| compound | symmetry | system | theory | result |
|---|---|---|---|---|
| AgAl$_5$NbW$_2$ | C2 | biaxial ε$_∥$ = -0.5%, (100) plane | MACE-MPA-0 (machine-learned potential) | energy relative to the unstrained structure -0.119 meV per atom; average in-plane stress (tensile positive) -0.111 GPa |
| Hg$_3$Se$_4$Te$_2$Zn$_3$ | Cm | biaxial ε$_∥$ = -1.6%, (100) plane | DFT-PBEsol | energy relative to the unstrained structure 3.214 meV per atom; average in-plane stress (tensile positive) -1.134 GPa |
| GeS2 | P42/nmc | +2% uniaxial strain along [001] | rVV10 | energy relative to the unstrained structure 0.590 meV per atom; axial stress under uniaxial loading (tensile positive) 0.511 GPa |
| Al$_3$GaN$_2$P$_2$ | P3m1 | biaxial ε$_∥$ = +1.5%, (11$\bar{2}$0) plane | DFT (r2SCAN) | energy relative to the unstrained structure 5.176 meV per atom; average in-plane stress (tensile positive) 3.690 GPa |
| delafossite AlCuO$_2$ | R$\bar{3}$m | +3% uniaxial deformation along [1$\bar{1}$00] | PET-OMAD-S+D3(BJ) (machine-learned potential) | energy relative to the unstrained structure 7.179 meV per atom; axial stress under uniaxial loading (tensile positive) 7.729 GPa |
| Al$_2$Ga$_4$PSb$_5$ | P3m1 | [1$\bar{1}$00] axis strained by +2.25%, remaining dimensions unchanged | DFT (r2SCAN) | energy relative to the unstrained structure 4.525 meV per atom; axial stress under uniaxial loading (tensile positive) 2.345 GPa |
| Bi8Te3 | R-3m | -0.5% biaxial strain in the (0001) plane | MACE-MPA-0 (machine-learned potential) | energy relative to the unstrained structure 0.229 meV per atom; average in-plane stress (tensile positive) -0.204 GPa |
| GeO$_4$Si$_3$Sr$_{12}$ | Pm | [001] axis strained by +3%, remaining dimensions unchanged | PET-OMat-S (machine-learned potential) | energy relative to the unstrained structure 5.228 meV per atom; axial stress under uniaxial loading (tensile positive) 2.027 GPa |